Simulation summary

Crystal; Space group; Functional; Result
Sr4Pt9Al13; P-6m2, No. 187; r²SCAN; "interband part of Im ε(ω) at a photon energy of 0.5 eV 116; interband part of Im ε(ω) at a photon energy of 0.75 eV 60; interband part of Im ε(ω) at a photon energy of 1 eV 38; interband part of Im ε(ω) at a photon energy of 1.25 eV 29; interband part of Im ε(ω) at a photon energy of 1.5 eV 21; interband part of Im ε(ω) at a photon energy of 2 eV 15"
CaIrZnSi2; I-4m2, No. 119; r²SCAN; "interband part of Im ε(ω) at a photon energy of 3 eV 12; interband part of Im ε(ω) at a photon energy of 5 eV 7.2"